formula & case & method & remark & lower limit of log_10[R$_{uptake}$(Cu(111))/R$_{uptake}$(SiOCH)] at 250 °C & lower limit of log_10[R$_{uptake}$(Cu(111))/R$_{uptake}$(SiOCH)] at 350 °C & upper limit of log10(R_Cu(111)/R_SiOCH) for uptake at 250 °C & upper limit of log10(R_Cu(111)/R_SiOCH) for uptake at 350 °C \\
\hline
clean Cu(111) vs. methylated amorphous SiO$_2$ as a proxy for SiOCH, with Si-CH$_3$ and OH densities of 2.8 and 1.4 nm⁻² & initial uptake of RuO4 after the inhibitor butanoic acid (100 Pa; a full layer wherever it stays), at 10 Pa precursor & transition-state theory on optB88-vdW//r2SCAN+rVV10 (no better than guessing on published processes) & r2SCAN+rVV10 missed its lab check on sticking probabilities; first steps on ideal surfaces, not a film's selectivity; one patch of a glass that a learned potential made; the limits are for a further step that takes 1 s or no time; the slab may have a lower form; this approach missed its lab check on selectivity; uptake on Cu(111) is rough; uptake on SiOCH may be too low & -1.1 & -1.0 & 0.5 & 2.5 \\